Computed values

W6VNb [P4/mmm] by DFT-r2SCAN -> real relative permittivity (n² − k²) at 633 nm -2.3, imaginary part of the dielectric constant at a wavelength of 633 nm 24
Y3Cu2Zn4 [C2/m] by DFT-r2SCAN -> real relative permittivity (n² − k²) at 633 nm -11, imaginary part of the dielectric constant at a wavelength of 633 nm 8.6
AuSnTe [Pca21] by r2SCAN+rVV10 -> real relative permittivity (n² − k²) at 633 nm 2.0, imaginary part of the dielectric constant at a wavelength of 633 nm 27
YRuRh [Imma] by DFT-r2SCAN -> real relative permittivity (n² − k²) at 633 nm -11, imaginary part of the dielectric constant at a wavelength of 633 nm 32